First-principles data

1. (1 0 1) CrBa<sub>24</sub>Si<sub>7</sub>O<sub>40</sub> surface (I-4m2, No. 119): DFT-r2SCAN surface energy σ 0.99 J/m^2
2. Ruddlesden-Popper ZrBa<sub>2</sub>O<sub>4</sub> (I4/mmm, No. 139): Slack's formula on r²SCAN+rVV10's elastic constants κ<sub>L</sub> (Slack, 300 K) 10.5 W/m·K
3. wurtz-stannite CdLi<sub>2</sub>GeO<sub>4</sub>: DFT-HSE06 calculated E<sub>gap</sub> 4.19 eV
4. Pb5Zr2Ti3O15 (Pmm2): DFT-HSE06 cell volume per atom 13.8 Å³ per atom
5. TiBa<sub>7</sub>N<sub>6</sub> (Pbcn, No. 60): r²SCAN+rVV10 formation enthalpy -0.95 eV per atom
6. MoTa<sub>2</sub>Ti (Immm, No. 71): DFT-r2SCAN cell volume per atom 17.1 Å³ per atom
7. ordered Mg<sub>0.5</sub>Hg<sub>0.5</sub>Se (I-42d, No. 122): DFT-HSE06 calculated E<sub>gap</sub> 1.66 eV
8. LaAsP4 (P21/m): DFT-r2SCAN theoretical density 4.05 g cm⁻³, decomposition energy (negative if stable) 4 meV atom⁻¹, atomization energy per atom 4.06 eV per atom
9. Ti<sub>3</sub>AlNaO<sub>8</sub> (Cm, No. 8): the study of doping limits (r²SCAN, against HSE06's band edges) depth of the n-type pinning level below the bottom of the conduction band 0.68 eV, Fermi-level limit for hole doping, measured upward from the top of the valence band 2.48 eV
10. ordered ZnTe<sub>0.25</sub>Se<sub>0.75</sub> (R3m, No. 160), Al at an interstitial site: r²SCAN+rVV10 (remark: with the framework broken) binding energy of a single interstitial Al atom -3.78 eV
11. (1 0 1) VK<sub>3</sub>O<sub>4</sub> surface (I-42m, No. 121): DFT-r2SCAN (remark: on (101), nearest to O) E<sub>FS</sub>(H<sub>2</sub> dissociation, adjacent fragments, r²SCAN) 0.40 eV
12. ordered BeSn<sub>0.5</sub>Si<sub>0.5</sub>P<sub>2</sub> (I-4, No. 82), Cu at an interstitial site: a hydrogen-like model (on r²SCAN's band mass) (remark: a hydrogen-like estimate) donor CTL below the CB minimum 0.04 eV, ionisation energy of the defect's deepest level with respect to the closer band edge 0.04 eV
13. WTeO6 (P21/c): r²SCAN+rVV10 incompressibility 90 GPa
14. SnInS<sub>3</sub> (P-31m, No. 162): r²SCAN+rVV10 formation enthalpy -0.49 eV per atom
15. Ge2As2Te5 (P-3m1): r²SCAN+rVV10 cell volume per atom 27.3 Å³ per atom
16. (0001) Nb<sub>2</sub>Ba<sub>4</sub>O<sub>9</sub> surface (P6<sub>3</sub>/m, No. 176): DFT-r2SCAN (remark: may be polar) surface energy σ 1.27 J/m^2
17. NiNbGe (Pnma, No. 62): DFT-r2SCAN rigidity modulus 78 GPa, elastic modulus (E) 208 GPa
18. Rb2PdSe2 (Immm): DFT-r2SCAN (remark: with a line 71% as strong at 161 cm⁻¹) frequency of the most intense Raman mode above 50 cm⁻¹ 191 cm⁻¹
19. Bi2W3O10(TeO3)2 (C2/c): r²SCAN+rVV10 calculated E<sub>gap</sub> 3.30 eV
20. MnIr2 (Cmmm): DFT-r2SCAN incompressibility 261 GPa
21. C<sub>4</sub>O<sub>2</sub>S<sub>4</sub> (P2<sub>1</sub>/c, No. 14): a fit to the RPA's screening (on r²SCAN's bands) inverse screening radius 1.30 Å⁻¹
22. IrZn<sub>3</sub>Cd<sub>8</sub>Te<sub>12</sub> (P1, No. 1): r²SCAN+rVV10 magnetic moment per atom 0.00 Bohr magnetons per atom
23. KSO<sub>2</sub>Br (Pmmn, No. 59), substitutional N on the O site: r²SCAN+rVV10, against HSE06's band edges ionisation energy of the defect's deepest level with respect to the closer band edge 1.33 eV, energy of the defect's acceptor level (E<sub>VBM</sub> = 0) 1.33 eV, classical barrier for nonradiative carrier capture 0.07 eV, photon energy at the acceptor emission maximum 0.49 eV
24. Si2Te (P-1): r²SCAN+D4 incompressibility 30 GPa